crystal & symmetry & system & method & remark & result \\
\hline
SrPt2CuSi2 & - & (10-10) film, about 11 Å thick (on the ordered crystal's own axes), with Co for the outermost Pt & HSE & doubtful & work function Φ 4.3 eV \\
AgAu8Zn6 & R-3, no. 148 & - & r²SCAN & - & ΔH_f -0.1 eV per atom \\
Cu4Hf3Si2 & P-62m, no. 189 & - & r²SCAN & - & cell volume per atom 15 Å³/atom \\
ordered Sn0.5Ge0.125Si0.375 & P1, no. 1 & - & r²SCAN & - & length of lattice vector a 4.261 Å; b-axis length 7.390 Å; lattice parameter c 7.408 Å \\